Simulation summary

When monoclinic C3H9Br2IS in C2/c (under 4 GPa) is calculated with DFT-HSE06, the lowest optical phonon frequency at Γ (imaginary shown as negative) is 24.38 1/cm.